First-principles data

Q: What does rev-vdW-DF2 on r²SCAN+rVV10 geometries give for the reaction Si-C + H2 → Si-H + H-C of one molecule with one Si-C bond in amorphous organosilicate dielectric (SiCOH) with a CH2 bridge fraction of 0.25 (model composition Si32C16O48H32) (average of 3 typical bonds) (remark: the same calculation in r2SCAN+rVV10 missed its lab check on reaction energies; the glass is a bond-switching model)?
A: The ΔE_rxn (vs. free molecule + empty glass, negative = favourable) is 0.55 eV.

Task: estimate the one-shot HSE06 on r²SCAN+rVV10 orbitals and geometries result for a freestanding (110)-oriented tetragonal HfO2 (P42/nmc) thin film with a thickness of 6 cation layers (O exchanged for NH on both surfaces at 1 per 26 Å² each, indexed to lattice parameters 3.6, 3.6 and 5.2 Å) (remark: not checked against measurements; the film left that phase as it relaxed, and what it became depends on the search; the bare film was held to its symmetry).
Answer: total-energy change per substitution of NH for O on the bare film, with uptake of NH3 and release of H2O (negative when energetically favoured) 0.015 eV

Q: What does ωB97M-V//ωB97X-D3(BJ) give for the gas-phase dissociation CuH(hfac)⁺ (rearranged) → Cu(hfac)⁺ + H (hfac: hexafluoroacetylacetonato) (remark: not checked against measurements)?
A: The D(0 K) is 3.47 eV.

Task: estimate the transition-state theory on rev-vdW-DF2//r²SCAN+rVV10 result for MoO2Cl2 adsorbed on a full inhibitor layer of aniline (bound by aniline → C6H6N* + ½ H2; 1.9 per nm²), less one molecule per cell, on clean ruthenium (0001) surface (in-plane cell area 1.57 nm²) (remark: not checked against measurements; with estimated vibrations).
Answer: Arrhenius activation energy of molecular desorption at 400 °C 2.49 eV, log10 of the rate coefficient for molecular desorption in s⁻¹ at 250 °C -6.6, log10 of the rate coefficient for molecular desorption in s⁻¹ at 400 °C -1.2 and log10 of the rate coefficient for molecular desorption in s⁻¹ at 550 °C 2.2

Task: estimate the r²SCAN+rVV10//rev-vdW-DF2 result for the dissociation of adsorbed CO2 into adsorbed CO and O on Rh(211) (remark: the same calculation in rev-vdW-DF2 missed its lab check; the slab's lower magnetic state isn't used).
Answer: ETS − EIS, with the adsorbed reactant as initial state 0.68 eV and transition-state energy relative to the gas-phase reactant -0.37 eV

Task: estimate the r²SCAN ΔSCF on HSE06 geometries result for an O atom (bonded to 1 C at 1.47 Å and 1 Si at 1.67 Å with an angle of 120°; 0.6 Å into the amorphous SiO2 from the interface at the C face (000-1) of 4H-SiC) in a stack of polar-face SiO2/4H-SiC interface model 4 (remark: atoms' shifts narrowly missed their lab check; one small model of the interface).
Answer: O 1s BE shift (reference: mean peak position inside the amorphous SiO2 film) -0.58 eV

Task: estimate the r²SCAN+rVV10 result for wurtzite AlN with In on 25% of the cation sites (stress-free, one quasi-random Al36In12N48 cell, lowest unconstrained path found for polarization reversal in 48 formula units) (remark: not checked against measurements).
Answer: energy barrier for polarization reversal 97.2 meV per formula unit

Q: What does r²SCAN+rVV10 give for Pca2₁ HfO2 with 6.25% Ti on the cation sites (single-domain (001) epitaxial film at -3% in-plane biaxial strain, single Hf30Ti2O64 SQS, 1 ∥ long axis, 3 ∥ polarization defined relative to the fluorite phase) (remark: not checked against measurements)?
A: The C44 is 102 GPa, the C55 is 115 GPa and the C66 is 169 GPa.

Q: What does r²SCAN molecular dynamics give for one impact of a neutral 15 eV Ar atom on rearranged form of amorphous Si3N4 with NH2 and NH (incident along the normal, aimed at a point 0.1 Å from the highest Si atom, on a line that passes 0.60 Å from H 0.7 Å above the top and 0.66 Å from N at the top, slab at 0 K, depths below the host's highest atom, negative above it) (remark: the total energy wasn't well conserved; one trajectory, not a mean; a learned potential made the glass)?
A: The ΔPE at 1.3 fs is -0.01 eV, the ΔPE at 8.8 fs is 0.07 eV, the ΔPE at 16.3 fs is 0.84 eV, the ΔPE at 24.8 fs is 3.69 eV, the ΔPE at 29 fs is 5.08 eV and the ΔPE at 36.1 fs is 3.65 eV.

Task: estimate the scalar-relativistic LDA result for the C + Y system (two neutral atoms in free space) (ΔE = E_pair − ΣE_atom, lowest electronic state identified) (remark: not checked against measurements).
Answer: pair potential V(r) at r = 0.9 Å 62.10 eV, pair potential V(r) at r = 1 Å 35.43 eV, pair potential V(r) at r = 1.1 Å 19.38 eV, pair potential V(r) at r = 1.2 Å 9.690 eV, pair potential V(r) at r = 1.3 Å 3.824 eV and pair potential V(r) at r = 1.4 Å 0.200 eV

Q: What does LAK on r²SCAN geometries give for an In atom (bonded to 6 O; to 5 O without the defect; 2.48 Å from the defect) at interstitial H (charge +1; as a hydroxyl; nearest metals Zn at 2.3 Å, In at 2.5 Å, Zn at 2.7 Å, Zn at 2.7 Å and Zn at 2.8 Å) in amorphous ternary oxide containing indium and zinc in a mole ratio of 1 to 3 (remark: such values missed their lab check, which had only other elements; a learned potential made the glass; includes a lasting rearrangement of the glass)?
A: The ¹¹⁵In nuclear quadrupole coupling constant (C_Q) is -252 MHz.

Task: estimate the ωB97M-V/SMD//B3LYP-D4 with no outer waters result for the aqueous equilibrium [Ce(H2O)9]⁴⁺ + H3SiO4⁻ ⇌ [Ce(H3SiO4)(H2O)7]³⁺ + 2 H2O (ligand, in any protonation state: silicate) (remark: this method missed its lab check; the method's mean absolute error on like measurements is 8.1 log units).
Answer: log K for binding at 25 °C 24.5 and standard Gibbs free energy change for the reaction at 25 °C -139.8 kJ mol⁻¹